DFT (PBEsol) predicts that BaPbZrHfO6 [I-4] has a directionally averaged hole effective mass (harmonic mean) of 1.144 m_0.
DFT (PBE) predicts that tetragonal lead orthostannate [P4_2/mbc] (remark: doubtful) has a directionally averaged hole effective mass (harmonic mean) of 1.432 m_0.
PBE+D3(BJ) gives MgB2Br8 [P-3m1] (remark: doubtful) a directionally averaged hole effective mass (harmonic mean) of 2.431 m_0.
DFT (LDA) gives orthorhombic ScInN2 [Pna2_1] (remark: doubtful) a directionally averaged hole effective mass (harmonic mean) of 2.908 m_0.
revPBE gives trigonal CdZnS2 [P3m1] (+1.2% equibiaxial strain in (10-10)) a directionally averaged hole effective mass (harmonic mean) of 0.522 m_0, a strain energy E_s of 1.917 meV/atom and an average in-plane stress (tensile positive) of 1.064 GPa.
DFT (PBE) predicts that tetragonal Cd2MgWO6 [I4/m] (remark: doubtful) has a directionally averaged hole effective mass (harmonic mean) of 3.564 m_0.
DFT (PBEsol) predicts that w-boron nitride [P6_3mc] (uniaxial ε_[0001] = +3%, ε_⊥ = 0) has a directionally averaged hole effective mass (harmonic mean) of 0.679 m_0.
DFT (PBEsol) gives orthorhombic lanthanum aluminum oxide [Imma] (remark: doubtful) a directionally averaged hole effective mass (harmonic mean) of 1.536 m_0.